DFT results

WIrO4 [Cmmm] was studied in LAK, where its DOS within ~0.2 eV of EF equals 0.226 states/eV per atom.